Simulation summary

| Crystal | Case | Functional | Remark | Electron work function (EWF) with adsorbate [eV] |
|---|---|---|---|---|
| clean Mo(110) surface | intact adsorbed HfI4, adsorbed at an areal density of 0.89/nm² | r²SCAN on r²SCAN+rVV10 geometries | partly dissociated, with a bond stretched by over 18% | 3.79 |
| clean Ru(0001) surface | adsorbed product of the step NH3 → NH2* + H* (NH3 dissociates at a bond to H), adsorbed at an areal density of 0.99/nm² | r²SCAN on r²SCAN+rVV10 geometries | the product may have lower forms | 4.60 |
| clean Ir(111) surface | intact adsorbed C2H4, adsorbed at an areal density of 0.98/nm² | r²SCAN on r²SCAN+rVV10 geometries | - | 5.15 |